Calculated properties

barium calcium zinc telluride (BaCaZnTe<sub>3</sub>) [#63] by r²SCAN => mean electronic relative permittivity 6.392, long-wavelength refractive index (mean over directions) 2.528
intermetallic TiRhNi<sub>2</sub> [#139] by DFT-LDA => volume 11.9 Å³/atom
intermetallic LaCu<sub>2</sub>Au [#123], constrained to the LaPd<sub>2</sub>Au lattice by GGA-PBEsol => lowest optical phonon at the zone centre (negative if imaginary) -87.32 cm⁻¹
Al<sub>4</sub>InSbAs<sub>4</sub> [#44] by r2SCAN+D3(BJ)-ATM => mean electronic relative permittivity 9.336, long-wavelength refractive index (mean over directions) 3.055